Relaxed structures from a DFT study of an extra O atom in amorphous Ni55W45

They can include metastable forms, forms that only their symmetry keeps from distorting, and reference structures, such as a clean host or a free molecule. Many lattices were held, and may come from another functional. Learned potentials proposed many of the starting structures, and made any amorphous part.

A cell of the glass with one added O atom (55 Ni, 1 O and 45 W atoms), relaxed in r2SCAN:
101
Lattice="11.0962 0.2178 0.0594 0.215 10.6593 -0.0132 0.0634 -0.0161 10.9351" pbc="T T T"
W 6.513 0.531 0.055
Ni 9.222 6.98 0.145
Ni 5.807 8.526 0.109
Ni 4.169 10.146 0.096
W 2.115 1.482 0.212
W 8.884 4.556 0.244
W 1.95 9.313 0.156
W 5.968 3.248 0.32
W 6.577 6.089 0.421
Ni 3.554 3.416 0.734
Ni 3.746 7.367 0.853
W 10.6 8.986 1.029
Ni 11.099 0.881 1.21
W 8.82 2.236 1.398
Ni 0.3 3.354 1.382
W 7.927 8.864 1.512
Ni 4.292 1.349 1.603
W 2.257 5.315 1.815
W 10.855 6.137 1.85
Ni 4.752 5.274 1.995
Ni 5.803 10.084 2.035
Ni 1.673 7.807 2.067
Ni 7.146 4.016 2.271
Ni 3.743 9.184 2.271
Ni 2.058 0.269 2.399
W 8.29 6.343 2.43
Ni 6.57 1.577 2.508
W 5.731 7.589 2.474
Ni 9.303 10.728 2.458
W 2.416 2.62 2.943
Ni 9.464 4.148 2.886
Ni 0.446 9.707 3.197
W 4.941 3.264 3.346
Ni 3.451 6.959 3.425
Ni 9.657 8.303 3.355
W 10.961 2.005 3.459
Ni 0.606 4.4 3.563
O 6.74 6.4 3.87
W 4.169 0.44 4.009
W 7.22 10.199 4.012
W 8.366 2.149 4.201
W 0.819 7.13 4.201
Ni 2.57 9.042 4.226
Ni 9.775 6.106 4.412
Ni 4.998 8.74 4.524
W 2.873 4.784 4.551
Ni 1.689 0.614 4.839
W 7.573 4.581 4.786
W 9.691 10.281 4.863
W 7.581 7.864 4.984
Ni 5.995 1.839 5.12
W 5.121 5.973 5.079
Ni 3.519 2.409 5.301
Ni 10.029 3.869 5.276
Ni 1.213 2.855 5.39
Ni 9.86 8.075 5.807
Ni 0.845 9.181 5.848
Ni 10.324 1.642 5.95
Ni 0.756 5.239 5.875
W 2.725 7.191 6.168
Ni 5.977 10.266 6.212
Ni 7.897 0.677 6.38
W 5.353 3.827 6.522
W 3.416 9.747 6.511
W 8.011 3.118 6.81
W 9.415 5.761 6.863
W 5.337 7.958 6.883
Ni 6.944 5.984 7.018
W 2.705 4.165 7.17
W 1.108 0.752 7.285
W 4.095 1.371 7.336
Ni 0.265 7.093 7.254
Ni 7.794 8.724 7.312
W 0.172 3.479 7.593
W 10.148 9.872 7.632
Ni 4.503 5.791 7.848
Ni 1.631 8.849 8.163
Ni 9.698 1.595 8.26
Ni 6.2 1.973 8.299
Ni 2.073 6.224 8.491
Ni 7.708 0.209 8.613
Ni 9.145 4.104 8.739
Ni 2.219 2.216 8.816
W 5.608 9.934 8.772
Ni 4.326 3.54 8.978
Ni 8.404 6.385 8.984
Ni 3.034 10.583 9.03
W 6.639 4.537 9.069
Ni 6.137 7.17 9.091
W 3.705 8.058 9.186
Ni 10.811 5.684 9.492
W 10.784 8.213 9.513
Ni 0.405 0.03 9.579
W 8.046 8.687 9.812
Ni 8.027 2.359 9.865
Ni 4.434 1.496 9.984
W 10.752 2.688 10.194
W 1.742 4.225 10.162
W 4.123 5.541 10.321
W 9.239 0.192 10.542
Ni 1.556 6.81 10.769

A cell of the glass after its guest was taken out (55 Ni and 45 W atoms), relaxed in r2SCAN:
100
Lattice="11.0962 0.2178 0.0594 0.215 10.6593 -0.0132 0.0634 -0.0161 10.9351" pbc="T T T"
Ni 4.163 10.128 0.13
W 6.553 0.504 0.155
W 2.129 1.502 0.188
W 8.824 4.561 0.223
Ni 9.18 6.967 0.155
Ni 5.814 8.531 0.174
W 1.929 9.321 0.161
W 5.978 3.21 0.364
W 6.553 6.08 0.426
Ni 3.583 3.403 0.759
Ni 3.74 7.356 0.851
W 10.568 8.979 0.987
Ni 11.113 0.902 1.181
W 8.793 2.253 1.391
Ni 0.301 3.397 1.358
W 7.924 8.863 1.527
Ni 4.349 1.329 1.629
W 2.254 5.31 1.789
W 10.841 6.173 1.827
Ni 1.665 7.775 2.023
Ni 4.77 5.266 2.094
Ni 5.854 10.036 2.194
Ni 7.136 4.053 2.305
Ni 3.779 9.149 2.292
Ni 2.133 0.295 2.37
Ni 9.286 10.751 2.439
W 8.278 6.361 2.494
Ni 6.606 1.511 2.623
W 5.765 7.502 2.568
Ni 9.468 4.176 2.861
W 2.458 2.641 2.951
Ni 0.538 9.704 3.04
W 10.972 2.045 3.409
W 4.981 3.245 3.41
Ni 3.415 6.968 3.425
Ni 9.619 8.41 3.363
Ni 0.61 4.439 3.552
W 4.201 0.438 4.045
W 8.388 2.17 4.211
W 0.804 7.21 4.189
Ni 2.593 9.059 4.232
W 7.443 10.069 4.193
Ni 9.831 6.196 4.404
W 2.865 4.784 4.541
Ni 5.088 8.775 4.527
W 7.569 4.681 4.737
Ni 1.636 0.607 4.807
W 7.455 7.419 4.811
W 10.055 10.469 4.812
W 5.158 5.956 4.958
Ni 6.049 1.815 5.189
Ni 3.502 2.381 5.318
Ni 10.01 3.981 5.261
Ni 1.196 2.89 5.364
Ni 9.656 8.257 5.749
Ni 0.776 5.278 5.884
Ni 0.894 9.11 5.882
Ni 10.283 1.845 6.004
W 2.773 7.172 6.133
Ni 6.033 10.296 6.32
Ni 8.027 0.66 6.355
W 5.33 3.822 6.502
W 3.429 9.744 6.522
W 7.992 3.167 6.785
W 9.353 5.85 6.82
W 5.334 7.931 6.846
Ni 6.883 5.937 7.038
W 1.061 0.688 7.221
W 2.691 4.121 7.167
Ni 11.264 7.388 7.199
W 4.072 1.363 7.369
Ni 7.748 8.521 7.35
W 0.167 3.555 7.602
W 10.146 9.89 7.625
Ni 4.464 5.77 7.849
Ni 6.195 1.957 8.243
Ni 1.605 8.843 8.182
Ni 9.668 1.619 8.255
Ni 1.976 6.214 8.409
Ni 7.66 0.174 8.574
Ni 9.125 4.123 8.721
Ni 2.142 2.174 8.787
W 5.571 9.893 8.822
Ni 4.295 3.502 8.989
Ni 8.369 6.387 8.968
Ni 3.031 10.571 9.042
W 6.604 4.508 9.082
Ni 6.096 7.173 9.105
W 3.671 8.028 9.171
W 10.752 8.168 9.472
Ni 0.397 0.056 9.562
Ni 10.786 5.643 9.589
Ni 7.998 2.356 9.849
W 8.039 8.682 9.813
Ni 4.487 1.458 10.003
W 10.73 2.714 10.186
W 1.783 4.215 10.152
W 4.154 5.527 10.345
W 9.222 0.201 10.515
Ni 1.559 6.809 10.713

A cell of the glass with one added O atom (55 Ni, 1 O and 45 W atoms), relaxed in r2SCAN:
101
Lattice="11.0281 0.0096 0.1203 0.01 10.634 -0.0949 0.1204 -0.0952 11.0632" pbc="T T T"
W 8.426 1.758 0.147
Ni 3.892 3.403 0.146
W 0.52 8.173 0.073
Ni 8.813 4.421 0.365
Ni 7.085 10.182 0.574
W 3.343 7.907 0.74
O 10.414 9.851 0.687
Ni 4.808 5.716 0.768
W 2.414 1.603 1.148
W 6.342 3.699 1.072
W 5.954 7.978 1.247
Ni 1.58 4.733 1.443
W 4.48 10.36 1.368
W 10.738 3.049 1.567
Ni 7.701 5.995 1.748
Ni 8.443 8.401 1.916
W 9.122 0.279 2.144
Ni 6.766 1.456 2.128
W 10.235 5.689 2.222
Ni 1.373 7.151 2.206
Ni 2.088 9.506 2.184
Ni 4.486 2.031 2.375
Ni 0.606 0.832 2.533
W 3.752 4.281 2.481
Ni 10.729 8.872 2.645
W 8.379 3.431 2.729
Ni 6.736 9.88 2.923
Ni 5.957 5.345 3.064
W 3.939 6.831 3.119
Ni 1.617 2.995 3.182
Ni 4.509 9.074 3.503
W 6.934 7.531 3.701
Ni 9.979 1.959 3.928
W 2.741 0.496 3.999
W 1.758 5.515 3.958
W 6.047 3.169 4.076
Ni 8.409 5.53 4.103
Ni 7.77 1.185 4.205
Ni 5.215 0.78 4.364
W 10.194 7.265 4.42
W 1.561 8.415 4.49
W 8.74 9.522 4.46
Ni 11.001 10.376 4.501
Ni 3.598 2.721 4.632
W 10.625 4.307 4.597
Ni 4.329 5.032 4.883
Ni 6.279 9.527 5.35
W 0.938 2.047 5.36
Ni 5.262 7.375 5.519
W 8.294 3.287 5.608
Ni 6.588 5.242 5.562
Ni 3.036 6.808 5.718
W 3.677 9.462 5.789
Ni 9.404 0.87 6.1
W 7.801 7.419 6.111
W 2.321 4.212 6.242
Ni 0.718 6.254 6.202
W 6.71 1.225 6.41
W 1.219 10.434 6.447
Ni 5.2 3.418 6.491
W 10.224 8.652 6.722
W 3.634 1.409 6.78
W 9.479 5.556 6.754
Ni 10.407 3.108 7.102
Ni 1.752 8.198 7.163
Ni 7.976 9.725 7.177
W 4.936 5.711 7.413
Ni 5.346 10.203 7.528
Ni 4.076 7.994 7.718
Ni 7.213 4.782 7.831
Ni 6.327 7.906 7.946
Ni 8.257 2.407 7.953
Ni 2.565 6.079 8.006
W 1.357 1.821 8.226
Ni 0.717 4.604 8.295
Ni 3.011 10.145 8.303
W 9.925 0.651 8.474
W 3.254 3.593 8.537
Ni 8.65 7.422 8.515
W 5.515 2.09 8.663
W 0.134 7.022 8.748
Ni 0.756 9.6 8.901
Ni 9.313 5.103 9.124
W 7.23 0.263 9.303
Ni 2.55 7.937 9.5
Ni 5.25 4.559 9.597
W 10.285 2.981 9.786
Ni 7.334 3.354 9.83
Ni 4.947 7.059 9.842
Ni 3.38 1.347 9.855
W 4.916 9.594 9.932
W 9.386 9.427 10.045
Ni 7.123 8.335 10.09
W 7.135 5.859 10.248
W 2.779 5.534 10.424
Ni 1.635 3.132 10.482
Ni 0.214 5.175 10.715
W 0.366 0.744 10.848
Ni 2.488 9.955 10.806
W 9.338 6.873 11.021
Ni 5.724 1.417 11.093

A cell of the glass with one added O atom (55 Ni, 1 O and 45 W atoms), relaxed in r2SCAN:
101
Lattice="11.0281 0.0096 0.1203 0.01 10.634 -0.0949 0.1204 -0.0952 11.0632" pbc="T T T"
Ni 5.475 1.339 0.093
Ni 3.904 3.342 0.05
Ni 6.793 5.883 0.063
W 0.439 8.071 0.075
Ni 8.835 4.425 0.495
Ni 6.932 10.189 0.648
W 3.254 7.837 0.686
Ni 4.522 5.62 0.794
W 6.318 3.593 0.93
W 2.473 1.51 1.112
W 10.771 3.022 1.444
Ni 1.867 4.732 1.371
W 5.849 7.886 1.353
W 4.357 10.181 1.429
Ni 8.381 8.532 1.744
Ni 8.104 6.16 1.983
W 9.081 0.46 2.073
Ni 6.808 1.505 2.147
Ni 1.989 9.493 2.1
W 10.436 5.538 2.243
Ni 1.323 7.152 2.241
Ni 0.556 0.789 2.41
Ni 4.523 1.891 2.391
Ni 10.663 9.006 2.411
W 3.881 4.113 2.543
W 8.347 3.451 2.76
Ni 6.053 5.381 2.879
Ni 6.686 9.923 2.973
Ni 1.567 2.967 3.09
W 3.908 6.828 3.073
Ni 4.555 9.018 3.648
W 6.97 7.55 3.748
Ni 10.024 1.974 3.911
W 1.798 5.45 3.937
W 2.739 0.452 3.959
W 6.09 3.196 4.074
Ni 8.498 5.51 4.233
Ni 7.773 1.148 4.3
W 10.236 7.252 4.296
W 8.787 9.514 4.325
Ni 5.188 0.802 4.445
W 1.587 8.415 4.42
Ni 11.052 10.375 4.423
Ni 3.539 2.698 4.582
W 10.677 4.295 4.703
Ni 4.355 5.053 4.818
W 0.994 2.015 5.312
Ni 6.308 9.594 5.398
Ni 6.613 5.249 5.509
Ni 5.298 7.411 5.53
W 8.411 3.241 5.608
Ni 3.053 6.838 5.661
W 3.716 9.463 5.854
Ni 9.551 0.905 6.084
W 2.348 4.172 6.232
Ni 0.694 6.216 6.173
W 7.865 7.509 6.163
Ni 5.01 3.397 6.413
W 1.233 10.428 6.435
W 6.612 1.413 6.48
W 10.303 8.667 6.513
W 3.584 1.41 6.822
W 9.403 5.571 6.887
Ni 8.045 9.937 6.971
Ni 10.459 3.084 7.128
Ni 1.763 8.169 7.132
W 5.081 5.766 7.373
Ni 6.976 4.081 7.521
Ni 5.271 10.392 7.601
Ni 4.168 8.029 7.74
Ni 2.69 6.068 7.881
Ni 6.457 8.304 8.028
Ni 8.352 2.167 8.113
W 1.228 1.75 8.292
Ni 2.92 10.086 8.318
Ni 0.985 4.478 8.373
W 9.953 0.458 8.537
W 3.376 3.49 8.535
Ni 8.982 8.315 8.588
W 0.159 6.872 8.712
W 7.412 6.2 8.777
W 5.759 2.155 8.888
O 9.469 5.468 8.944
Ni 0.613 9.403 8.92
W 7.309 -0.063 9.335
Ni 2.539 7.867 9.441
Ni 5.391 4.619 9.58
W 10.189 3.234 9.675
Ni 7.596 3.762 9.73
Ni 3.424 1.269 9.81
Ni 5.067 7.035 9.835
W 4.876 9.508 9.956
W 2.779 5.479 10.209
Ni 7.255 8.177 10.345
Ni 1.638 3.054 10.441
W 9.47 9.537 10.737
Ni 2.398 9.895 10.736
Ni 0.342 5.119 10.794
W 9.352 6.696 10.782
W 0.311 0.725 10.854
W 8.422 1.7 11.03

A cell of the glass after its guest was taken out (55 Ni and 45 W atoms), relaxed in r2SCAN:
100
Lattice="11.0281 0.0096 0.1203 0.01 10.634 -0.0949 0.1204 -0.0952 11.0632" pbc="T T T"
Ni 3.918 3.343 0.043
Ni 5.484 1.33 0.091
Ni 6.815 5.894 0.083
W 0.436 8.129 0.113
Ni 8.862 4.425 0.47
Ni 6.929 10.172 0.646
W 3.248 7.835 0.685
Ni 4.527 5.625 0.777
W 6.343 3.593 0.87
W 2.464 1.516 1.107
W 10.761 2.996 1.434
Ni 1.813 4.739 1.359
W 5.847 7.888 1.357
W 4.357 10.191 1.435
Ni 8.4 8.514 1.724
Ni 8.139 6.136 2.004
W 9.071 0.451 2.071
Ni 1.994 9.5 2.106
Ni 6.794 1.5 2.153
W 10.456 5.495 2.268
Ni 1.317 7.159 2.251
Ni 0.555 0.792 2.419
Ni 4.514 1.916 2.377
Ni 10.663 9.01 2.447
W 3.858 4.134 2.519
W 8.34 3.453 2.755
Ni 6.055 5.37 2.849
Ni 6.699 9.906 2.972
Ni 1.543 2.982 3.092
W 3.905 6.815 3.073
Ni 4.556 9.009 3.647
W 6.986 7.533 3.753
Ni 10.03 2.002 3.902
W 1.788 5.446 3.945
W 2.739 0.461 3.965
W 6.074 3.198 4.049
Ni 7.778 1.164 4.293
Ni 8.54 5.512 4.285
W 10.243 7.253 4.288
W 8.782 9.521 4.331
Ni 5.193 0.799 4.42
W 1.603 8.418 4.433
Ni 11.055 10.389 4.429
Ni 3.526 2.707 4.579
W 10.675 4.318 4.793
Ni 4.34 5.044 4.815
W 0.989 2.034 5.324
Ni 6.304 9.588 5.405
Ni 6.592 5.249 5.473
Ni 5.306 7.411 5.539
W 8.407 3.252 5.62
Ni 3.062 6.829 5.671
W 3.719 9.479 5.852
Ni 9.531 0.901 6.07
Ni 0.69 6.26 6.175
W 7.895 7.488 6.152
W 2.348 4.19 6.255
Ni 5.008 3.396 6.411
W 1.232 10.434 6.439
W 6.6 1.411 6.47
W 10.31 8.671 6.507
W 3.592 1.424 6.827
Ni 8.051 9.912 6.965
W 9.417 5.499 7.128
Ni 1.775 8.187 7.138
Ni 10.431 3.02 7.16
W 5.048 5.764 7.358
Ni 6.97 4.088 7.498
Ni 5.271 10.403 7.613
Ni 4.152 8.029 7.745
Ni 2.668 6.059 7.9
Ni 6.446 8.295 7.989
Ni 8.328 2.155 8.103
W 1.267 1.75 8.291
Ni 0.794 4.549 8.31
Ni 2.935 10.098 8.321
W 9.942 0.435 8.515
W 3.357 3.514 8.546
Ni 8.968 8.231 8.551
W 0.168 6.933 8.702
W 7.411 6.18 8.776
W 5.794 2.19 8.905
Ni 0.651 9.463 8.929
W 7.317 10.553 9.23
Ni 2.535 7.871 9.456
Ni 7.753 3.868 9.643
Ni 5.422 4.616 9.582
W 10.217 3.11 9.719
Ni 3.454 1.276 9.807
Ni 5.063 7.029 9.834
W 4.886 9.499 9.962
W 2.748 5.478 10.223
Ni 7.256 8.162 10.332
Ni 1.659 3.057 10.44
Ni 0.277 5.1 10.727
W 9.385 6.68 10.717
W 9.456 9.53 10.703
Ni 2.416 9.899 10.744
W 0.315 0.701 10.868
W 8.372 1.684 11.028

A cell of the glass with one added O atom (55 Ni, 1 O and 45 W atoms), relaxed in r2SCAN:
101
Lattice="11.0281 0.0096 0.1203 0.01 10.634 -0.0949 0.1204 -0.0952 11.0632" pbc="T T T"
W 0.616 8.181 0.138
W 9.418 7.033 0.165
Ni 8.862 4.413 0.519
Ni 6.867 10.159 0.674
W 3.325 7.895 0.79
W 6.285 3.54 0.927
Ni 4.51 5.532 0.855
W 2.35 1.732 1.076
Ni 1.988 4.611 1.434
W 5.819 7.911 1.419
W 4.393 10.374 1.44
W 10.735 2.897 1.474
Ni 8.27 8.565 1.867
W 8.925 0.413 2.143
Ni 8.123 6.147 2.101
Ni 6.527 1.489 2.234
Ni 2.001 9.415 2.243
Ni 1.315 7.057 2.294
Ni 0.511 0.66 2.41
W 10.476 5.345 2.366
Ni 10.591 8.935 2.392
O 3.717 1.401 2.563
W 4.036 3.492 2.55
W 8.326 3.381 2.768
Ni 6.031 5.29 2.85
Ni 6.565 9.891 3.036
W 3.876 6.582 3.064
Ni 1.38 2.896 3.193
Ni 4.316 8.925 3.523
W 6.886 7.495 3.808
Ni 10.002 1.9 3.929
W 1.817 5.281 3.966
W 2.597 0.472 4.096
W 6.105 3.215 4.202
Ni 7.712 1.135 4.29
Ni 8.444 5.425 4.304
W 10.156 7.21 4.284
W 8.714 9.482 4.378
Ni 5.117 0.861 4.516
W 1.557 8.322 4.492
Ni 11.006 10.279 4.451
Ni 3.335 2.765 4.766
W 10.637 4.279 4.84
Ni 4.346 4.974 4.837
Ni 6.174 9.537 5.41
W 0.848 1.999 5.471
Ni 5.173 7.349 5.502
W 8.389 3.172 5.645
Ni 6.563 5.277 5.617
Ni 2.983 6.724 5.707
W 3.65 9.451 5.825
Ni 9.459 0.813 6.103
Ni 0.614 6.253 6.185
W 7.764 7.501 6.203
W 2.248 4.216 6.36
W 6.577 1.339 6.492
Ni 4.95 3.34 6.479
W 1.147 10.372 6.487
W 10.221 8.617 6.562
W 3.492 1.399 6.89
W 9.337 5.593 6.941
Ni 7.961 9.85 7.019
Ni 10.341 3.058 7.234
Ni 1.741 8.165 7.166
W 4.912 5.668 7.396
Ni 6.97 4.003 7.525
Ni 5.216 10.356 7.613
Ni 4.126 7.971 7.726
Ni 2.537 6.074 7.982
Ni 8.315 2.055 8.139
Ni 6.374 8.302 8.063
W 1.194 1.725 8.338
Ni 2.92 10.071 8.332
Ni 0.652 4.61 8.369
W 9.861 0.293 8.537
Ni 7.151 6.118 8.543
W 3.264 3.546 8.572
Ni 8.89 7.922 8.605
W 5.697 2.181 8.829
W 0.195 7.031 8.784
Ni 0.706 9.51 8.998
W 7.239 10.547 9.25
Ni 9.384 5.331 9.34
Ni 2.602 7.931 9.509
Ni 5.406 4.59 9.552
Ni 7.633 3.701 9.718
Ni 3.426 1.259 9.813
W 10.197 3.002 9.795
Ni 5.017 6.996 9.91
W 4.868 9.471 10.01
W 2.72 5.541 10.319
Ni 7.218 8.163 10.32
Ni 1.599 3.111 10.416
W 9.397 9.547 10.729
Ni 0.302 5.123 10.848
W 0.285 0.616 10.93
Ni 2.464 9.978 10.877
Ni 4.02 3.259 11.03
W 7.048 5.794 11.006
Ni 5.664 1.257 11.071
W 8.368 1.643 11.116

A cell of the glass after its guest was taken out (55 Ni and 45 W atoms), relaxed in r2SCAN:
100
Lattice="11.0281 0.0096 0.1203 0.01 10.634 -0.0949 0.1204 -0.0952 11.0632" pbc="T T T"
Ni 5.469 1.398 0.079
W 0.636 8.163 0.111
W 9.434 7.043 0.188
Ni 8.871 4.418 0.51
Ni 6.853 10.199 0.69
W 3.332 7.932 0.805
W 6.342 3.601 0.902
Ni 4.541 5.536 0.872
W 2.429 1.646 1.169
W 5.792 7.959 1.411
W 10.758 2.934 1.503
Ni 2.066 4.544 1.479
W 4.321 10.534 1.606
Ni 8.247 8.556 1.847
Ni 8.055 6.119 2.087
W 8.911 0.411 2.151
Ni 1.946 9.431 2.187
Ni 6.441 1.513 2.273
Ni 1.309 7.049 2.283
Ni 0.462 0.686 2.409
W 10.442 5.366 2.373
Ni 10.566 8.913 2.373
W 4.128 3.081 2.481
W 8.33 3.36 2.772
Ni 5.996 5.228 2.899
W 3.862 6.55 3.037
Ni 6.568 9.868 3.031
Ni 1.447 2.849 3.203
Ni 4.28 8.9 3.513
W 6.873 7.474 3.802
W 2.589 0.484 3.988
Ni 9.984 1.888 3.958
W 1.789 5.271 3.961
W 6.081 3.17 4.235
Ni 5.02 0.826 4.288
Ni 7.694 1.106 4.307
Ni 8.453 5.426 4.3
W 10.179 7.203 4.308
W 8.712 9.452 4.371
Ni 11 10.266 4.431
W 1.577 8.335 4.467
Ni 3.374 2.704 4.76
W 10.63 4.253 4.833
Ni 4.318 4.948 4.805
Ni 6.183 9.614 5.381
W 0.853 1.998 5.472
Ni 5.172 7.386 5.497
W 8.381 3.157 5.647
Ni 6.544 5.292 5.585
Ni 2.987 6.722 5.688
W 3.666 9.47 5.824
Ni 9.475 0.798 6.099
Ni 0.617 6.241 6.198
W 7.756 7.523 6.211
W 2.267 4.206 6.342
W 6.524 1.371 6.496
Ni 4.931 3.376 6.499
W 1.168 10.376 6.458
W 10.226 8.623 6.566
W 3.504 1.404 6.885
W 9.327 5.594 6.934
Ni 7.947 9.881 7.035
Ni 10.337 3.053 7.247
Ni 1.757 8.167 7.152
W 4.918 5.694 7.375
Ni 6.964 4.008 7.508
Ni 5.219 10.355 7.621
Ni 4.145 7.994 7.726
Ni 2.552 6.075 7.985
Ni 8.306 2.038 8.119
Ni 6.387 8.32 8.093
W 1.204 1.726 8.337
Ni 2.929 10.078 8.334
Ni 0.682 4.589 8.386
W 9.867 0.295 8.548
Ni 7.159 6.121 8.507
W 3.253 3.561 8.582
Ni 8.901 7.916 8.61
W 0.215 7.023 8.777
W 5.707 2.191 8.872
Ni 0.715 9.51 8.988
Ni 9.417 5.346 9.344
W 7.198 -0.05 9.369
Ni 5.418 4.618 9.534
Ni 2.628 7.935 9.502
Ni 7.657 3.719 9.688
Ni 3.423 1.283 9.808
W 10.21 2.999 9.816
Ni 5.02 7.027 9.927
W 4.863 9.522 10.068
W 2.726 5.54 10.346
Ni 7.23 8.208 10.333
Ni 1.608 3.07 10.453
W 9.407 9.572 10.735
Ni 2.474 9.981 10.841
Ni 0.333 5.118 10.88
W 0.287 0.616 10.952
Ni 4.02 3.296 11.021
W 7.077 5.843 10.958
W 8.355 1.659 11.132

A cell of the glass after its guest was taken out (55 Ni and 45 W atoms), relaxed in r2SCAN:
100
Lattice="11.0281 0.0096 0.1203 0.01 10.634 -0.0949 0.1204 -0.0952 11.0632" pbc="T T T"
Ni 4.017 3.429 0.016
W 0.401 7.886 0.083
W 8.415 1.625 0.174
Ni 8.723 4.279 0.336
Ni 6.959 10.111 0.606
Ni 4.659 5.713 0.761
W 3.33 7.926 0.782
W 6.279 3.649 1.139
W 2.43 1.649 1.163
W 5.9 7.902 1.285
W 4.421 10.379 1.38
W 10.653 2.981 1.54
Ni 1.382 4.69 1.521
Ni 7.645 5.933 1.7
Ni 8.533 8.283 1.881
W 10.107 5.745 2.085
W 9.066 0.285 2.194
Ni 6.741 1.433 2.193
Ni 2.069 9.493 2.211
Ni 1.342 7.099 2.266
Ni 0.551 0.747 2.415
Ni 4.485 2.077 2.37
W 3.653 4.312 2.444
Ni 10.751 8.988 2.408
W 8.366 3.399 2.761
Ni 6.73 9.853 2.929
Ni 5.902 5.385 3.052
Ni 1.49 2.903 3.17
W 3.912 6.866 3.175
Ni 4.486 9.109 3.522
W 6.921 7.536 3.695
Ni 10.04 1.951 3.907
W 2.711 0.501 4.04
W 1.8 5.418 4.01
W 6.035 3.244 4.112
Ni 8.361 5.529 4.08
Ni 5.167 0.833 4.341
Ni 7.77 1.188 4.28
W 10.202 7.258 4.276
Ni 0.061 10.35 4.334
W 8.779 9.523 4.368
W 1.588 8.369 4.501
Ni 3.514 2.808 4.586
W 10.599 4.347 4.611
Ni 4.375 5.087 4.908
Ni 6.242 9.616 5.349
W 0.92 2.07 5.407
W 8.426 3.269 5.604
Ni 5.273 7.388 5.569
Ni 6.675 5.254 5.702
Ni 3.042 6.8 5.801
W 3.64 9.453 5.821
Ni 9.566 0.894 6.061
W 7.806 7.644 6.079
Ni 0.691 6.255 6.175
W 6.58 1.421 6.387
W 2.346 4.225 6.357
Ni 5.051 3.446 6.489
W 10.285 8.655 6.542
W 1.163 10.447 6.521
W 9.411 5.607 6.746
W 3.502 1.473 6.753
Ni 7.998 10.02 6.963
Ni 10.4 3.116 7.168
Ni 1.728 8.177 7.204
W 5.061 5.705 7.544
Ni 5.211 10.41 7.521
Ni 7.057 4.161 7.779
Ni 4.105 8.022 7.754
Ni 6.367 8.41 7.912
Ni 8.33 2.054 7.975
Ni 2.626 6.094 8.122
W 1.445 1.892 8.281
Ni 0.745 4.568 8.32
Ni 7.613 6.453 8.31
Ni 2.899 10.153 8.349
W 9.952 0.368 8.522
W 3.411 3.73 8.648
Ni 8.935 8.38 8.566
W 5.499 2.087 8.707
W 11.068 6.896 8.85
Ni 9.227 4.796 9.027
Ni 0.652 9.4 9.017
W 7.237 -0.01 9.315
Ni 2.523 7.931 9.535
W 10.351 2.743 9.78
Ni 4.882 6.992 9.806
Ni 3.404 1.326 9.888
Ni 7.316 3.072 9.871
W 4.859 9.545 9.944
Ni 7.099 8.164 10.169
W 6.758 5.42 10.268
Ni 1.669 3.116 10.535
W 2.571 5.581 10.579
W 9.423 9.437 10.726
Ni 11.118 5.031 10.811
W 9.142 6.702 10.775
Ni 2.421 9.925 10.826
W 0.323 0.535 10.971
Ni 5.751 1.359 11.092

A cell of the glass with one added O atom (55 Ni, 1 O and 45 W atoms), relaxed in r2SCAN:
101
Lattice="11.0281 0.0096 0.1203 0.01 10.634 -0.0949 0.1204 -0.0952 11.0632" pbc="T T T"
Ni 3.93 3.366 0.03
Ni 5.52 1.407 0.054
W 0.497 8.075 0.074
Ni 8.832 4.452 0.409
Ni 6.921 10.191 0.637
W 3.261 7.925 0.725
Ni 4.507 5.643 0.806
W 6.321 3.679 0.916
W 2.405 1.584 1.116
W 5.818 7.942 1.303
Ni 1.706 4.788 1.377
W 4.354 10.318 1.371
W 10.719 3.076 1.506
Ni 8.367 8.544 1.792
Ni 7.988 6.121 1.946
W 9.033 0.458 2.115
Ni 6.766 1.526 2.136
Ni 1.97 9.589 2.077
W 10.362 5.659 2.193
Ni 4.502 1.976 2.338
Ni 1.313 7.226 2.264
Ni 10.639 9.052 2.39
Ni 0.519 0.858 2.459
W 3.75 4.14 2.503
W 8.318 3.494 2.737
Ni 5.968 5.411 2.904
Ni 6.634 9.934 2.945
Ni 1.516 3.023 3.14
W 3.87 6.804 3.07
Ni 4.388 9.076 3.505
W 6.983 7.583 3.717
Ni 9.973 2.014 3.915
W 1.728 5.509 3.935
W 2.677 0.501 3.974
W 6.031 3.207 4.028
Ni 8.469 5.563 4.199
Ni 7.725 1.215 4.272
W 10.182 7.329 4.295
Ni 5.134 0.836 4.385
W 1.558 8.46 4.443
W 8.731 9.566 4.365
Ni 11 10.402 4.433
Ni 3.489 2.712 4.593
W 10.626 4.349 4.699
Ni 4.286 5.035 4.8
Ni 5.172 7.374 5.26
Ni 6.221 9.632 5.32
W 0.898 2.064 5.37
Ni 6.572 5.243 5.434
W 8.41 3.286 5.604
Ni 2.999 6.833 5.671
W 3.711 9.507 5.813
Ni 9.508 0.946 6.085
W 2.296 4.203 6.232
Ni 0.664 6.289 6.175
W 7.684 7.642 6.195
Ni 5.01 3.351 6.37
W 1.215 10.451 6.433
W 6.625 1.41 6.463
W 10.276 8.68 6.538
W 3.594 1.411 6.847
W 9.329 5.729 6.79
Ni 7.987 9.959 6.975
Ni 1.792 8.22 7.142
Ni 10.416 3.161 7.181
W 4.889 5.636 7.236
Ni 6.982 4.156 7.479
O 6.144 7.276 7.501
Ni 5.33 10.353 7.562
Ni 4.314 8.047 7.725
Ni 2.616 6.098 7.915
Ni 8.351 2.211 8.105
W 1.326 1.749 8.283
Ni 2.984 10.078 8.287
Ni 0.859 4.529 8.356
W 9.913 0.411 8.516
W 3.327 3.566 8.532
Ni 8.984 8.256 8.591
W 0.223 6.959 8.71
W 5.751 2.205 8.828
W 7.326 6.264 8.756
Ni 0.674 9.484 8.944
Ni 9.548 5.091 9.067
W 7.301 0.004 9.332
Ni 2.618 7.922 9.439
Ni 5.359 4.673 9.546
Ni 7.592 3.833 9.685
Ni 3.462 1.298 9.797
W 10.298 2.894 9.811
Ni 4.965 7.051 9.942
W 4.918 9.544 9.94
Ni 7.173 8.229 10.241
W 2.713 5.524 10.26
Ni 1.666 3.079 10.466
Ni 0.232 5.103 10.707
W 9.423 9.555 10.708
Ni 2.426 9.946 10.71
W 9.348 6.842 10.895
W 0.288 0.582 11
W 8.357 1.689 11.062
Ni 6.879 5.866 11.06
